First-principles data

Mn4CrTa5 (space group No. 123); r2SCAN; real permittivity ε′ at 633 nm 17; imaginary permittivity ε″ at 633 nm 31
TaAg2Se4 (space group No. 111); r2SCAN+rVV10; wavelength of the dip in R(λ) 740 nm; minimum reflectance of the dip 12 %
Na2OsO7 (space group No. 4); r2SCAN; energy above the convex hull 33 meV/atom; cohesive energy per atom 4.12 eV per atom; density 3.51 g cm⁻³; heat of formation with spin-orbit effects included -1.099 eV per atom
Na4Mn3PaSe8 (space group R-3m); r2SCAN; zz component of the Mn electric-field-gradient tensor in its principal axis system -1.72 ×10²¹ V/m²; EFG asymmetry (Mn) 0.06; Mn NQCC (absolute value) 13.7 MHz; max. NQR freq. (Mn) 4.12 MHz
ThMnBr6 (space group No. 162); HSE06; theoretical minimum direct band gap 3.92 eV; theoretical electronic band gap Eg with SOC included 3.87 eV
Pd9Ge2Bi (space group No. 123); r2SCAN; ΔEf -0.30 eV per atom
RbCsB2Br8 (space group No. 147); r2SCAN+rVV10 shifted to the HSE06 gap; refractive index extrapolated to infinite wavelength 1.75; clamped-ion dielectric permittivity ε(∞) 3.07; RI at 589 nm 1.78; Δn (long-wavelength limit) 0.014; double refraction for 589 nm light 0.016; Abbe coefficient 39
TiLi2Rb2S4 (space group No. 132); r2SCAN+rVV10; CBM effective mass 2.10 mₑ